Calculated properties

When the Ba3CrN3(0001) surface (P63/m) (5.4 Å thick) is calculated with WC (remark: doubtful: it includes the strain energy of another functional's geometry), the E_surf is 0.62 J/m^2.
We ran r²SCAN+SOC on the Nb4O5(001) surface (P42/nmc) (7.2 Å thick) (remark: doubtful: it includes the strain energy of another functional's geometry) and found that its E_surf is 2.14 J/m^2.
When NbRuAl2 (P4/mmm) is calculated with PET-OMAD-S (machine-learned potential), the bulk modulus B is 165 GPa.
When a Pt_Cu (q = 0) center in PtPd4Cu4 (I4/mmm) (27-atom simulation cell) is calculated with HSE12s, the near-Fermi-level density of states (DOS, window half-width ≈ 0.4 eV) is 0.455 states/eV per atom.
We ran DFT-PBEsol on a slab model of the (11-20) surface of PtAu3 (~7 Å slab cut parallel to {110} of the cubic parent structure, with Ni occupying the outermost Au sites) and found that its net magnetic moment μ is 0.21 μB per atom.
When a v_Ba (q = 0) center (site 2 of 2) in Ba3YHf2O9 (P-3m1) (30-atom supercell, referenced to the pure elements) is calculated with DFT-HSE06 (remark: doubtful: it includes the strain energy of another functional's geometry), the defect formation enthalpy ΔH_f is 10.60 eV.
When a C_i (q = 0) center in TaRu2Pt (P4/mmm) (32-atom simulation cell) is calculated with DFT-HSE06, the near-Fermi-level density of states (DOS, window half-width ≈ 0.4 eV) is 0.320 states/eV per atom.
We ran BEEF-vdW on a 2D form of VSn3SSe7 (Cm) (1 layer thick) and found that its net magnetic moment μ is 0.06 μB per atom.